Calculated properties

When LaY3Sc4Sb4 (I4mm) is calculated with rSCAN, the density of states within about 0.4 eV of the Fermi level is 0.835 states/eV per atom. We ran r2SCAN meta-GGA on CrIr3 (P2/m) (remark: not the ground state) and found that its density of states within about 0.4 eV of the Fermi level is 0.844 states/eV per atom, its highest zone-centre vibration of the computed cell is 272.3 cm⁻¹ and its largest spin moment on one atom is 2.510 μB.